* SiCHCH2 on the (111) surface of copper: rev-vdW-DF2 smallest bond length between Si of the adsorbate and Cu of the surface 2.26 Å, longest intra-adsorbate C-H bond length 1.10 Å, d(C–C) in the adsorbate 1.34 Å, d(C–Si) in the adsorbate 1.85 Å